First-principles data

ordered Hf0.5Ti0.5N (space group P4/mmm), at 2 GPa; DFT-PBE; density of states within about 0.2 eV of the Fermi level 0.412 states/eV per atom; mean Fermi velocity 7.333 10⁵ m/s
NbTiN2 (space group P3m1); MACE-MPA-0 (machine-learned potential); volume 12.4 Å³ per atom
AlBP2 (space group C2/m); DFT (LDA) (remark: doubtful: it includes the strain energy of another functional's geometry); formation energy -0.20 eV per atom
ordered PtS0.5Se0.5Te (space group P3m1); PBE+D3(BJ); formation energy -0.02 eV per atom
AlB3N3Sb (space group P3m1); r²SCAN+rVV10 (remark: doubtful: it includes the strain energy of another functional's geometry); formation energy -0.58 eV per atom
BiPd (space group P6_3/mmc); DFT-PBEsol; lowest optical phonon at the zone centre (negative if imaginary) 91.59 cm⁻¹
In2Cu (space group I4/mmm); PBE+D3(BJ); lowest optical phonon at the zone centre (negative if imaginary) 52.17 cm⁻¹
rhombohedral graphite (C) (space group R-3m), +1.5% biaxial strain in the (0001) plane; DFT (LDA) (remark: without LO-TO splitting); highest zone-center phonon frequency 1510 cm⁻¹ [experimental value: unstrained C (diamond, Fd-3m): highest zone-centre phonon 1332 cm⁻¹ (single crystal, T2g, Raman)]
BiSbTe3 (space group R3m), -0.75% uniaxial strain along [11-20]; DFT (LDA); energy relative to the unstrained cell 0.300 meV/atom; uniaxial stress, positive in tension -0.415 GPa
ZnCo3F8 (space group P2/m), -3% uniaxial strain along [010]; PET-OMat-S (machine-learned potential); volume 12.1 Å³ per atom
TiCa3O5 (space group I4/mcm); MACE-MPA-0 (machine-learned potential); volume 13.7 Å³ per atom
bcc Ta; MACE-MPA-0 (machine-learned potential); shear modulus (Hill average) 34.27 GPa; Young's modulus (Hill average) 97.34 GPa; elastic constant C11 240.6 GPa; elastic constant C12 184.0 GPa; elastic constant C44 38.95 GPa [experimental value: shear modulus 69 GPa (0 K), Young's modulus 186 GPa (bulk), C11 267 GPa (single crystal, 300 K), C12 161 GPa (bcc), C44 82.6 GPa (single crystal)]